Task: estimate the scalar-relativistic MP2 result for a single gas-phase pair of neutral Mg and K atoms (lowest-energy electronic solution found, classical scattering integral over the repulsive part of the pair potential, energy as ECM) (remark: not checked against measurements).
Answer: σm at 100 eV 3.23 Å², σm at 300 eV 1.61 Å², σm at 1000 eV 0.717 Å² and σm at 3000 eV 0.297 Å²

Q: What does scalar-relativistic PBE0 give for a single gas-phase pair of neutral Li and Ca atoms (lowest-energy electronic solution found, classical scattering integral over the repulsive part of the pair potential, energy as ECM) (remark: not checked against measurements)?
A: The σm at 100 eV is 1.73 Å², the σm at 300 eV is 0.764 Å², the σm at 1000 eV is 0.288 Å² and the σm at 3000 eV is 0.0961 Å².